{"formula": "distrontium rhodate", "sg": "#139", "case": "pressurized to 15 GPa", "xc": "DFT-LDA", "density of states within about 0.2 eV of the Fermi level [states/eV per atom]": 0.560, "largest spin moment on one atom [μB]": 0.000}
{"formula": "As3InW", "sg": "#167", "xc": "DFT-LDA", "density of states within about 0.2 eV of the Fermi level [states/eV per atom]": 0.503}
{"formula": "NbO3Pb", "sg": "#221", "xc": "DFT-LDA", "density of states within about 0.2 eV of the Fermi level [states/eV per atom]": 0.377}
{"formula": "AlLa2O6Ru", "sg": "#123", "xc": "r2SCAN meta-GGA", "density of states within about 0.2 eV of the Fermi level [states/eV per atom]": 0.258}
{"formula": "Ag2CdSn", "sg": "#216", "xc": "GGA-PBE", "remark": "doubtful", "density of states within about 0.2 eV of the Fermi level [states/eV per atom]": 0.346}
{"formula": "Cu2FN", "sg": "#115", "case": "pressurized to 5 GPa", "xc": "GGA-PBE", "density of states within about 0.2 eV of the Fermi level [states/eV per atom]": 0.312, "mean Fermi velocity [10⁵ m/s]": 3.580}
{"formula": "titanium monoaluminide", "sg": "#187", "case": "pressurized to 8 GPa", "xc": "GGA-PBEsol", "density of states within about 0.2 eV of the Fermi level [states/eV per atom]": 1.166, "mean Fermi velocity [10⁵ m/s]": 3.089}
{"formula": "BrPTi2", "sg": "#187", "case": "-1% biaxial strain parallel to (0001)", "xc": "DFT-LDA", "density of states within about 0.2 eV of the Fermi level [states/eV per atom]": 0.564, "mean Fermi velocity [10⁵ m/s]": 2.366}
{"formula": "CSi7", "sg": "#38", "case": "-2.4% biaxial strain parallel to (001)", "xc": "GGA-PBEsol", "density of states within about 0.2 eV of the Fermi level [states/eV per atom]": 0.095}
{"formula": "GaIn2P2Sb", "sg": "#107", "xc": "GGA-PBEsol", "remark": "doubtful", "density of states within about 0.2 eV of the Fermi level [states/eV per atom]": 0.545}
{"formula": "CrP", "sg": "P63/mmc", "xc": "LDA (VWN)", "density of states within about 0.2 eV of the Fermi level [states/eV per atom]": 0.607, "mean Fermi velocity [10⁵ m/s]": 3.557}
{"formula": "BaS3Ta", "sg": "#194", "case": "at the lattice parameters of BaTiS3", "xc": "r2SCAN+D3(BJ)-ATM", "density of states within about 0.2 eV of the Fermi level [states/eV per atom]": 0.259}